Al5GaAs6 (P31m), (10-10) surface, 12.1 Å film / PBE / ionization potential: 5.32 eV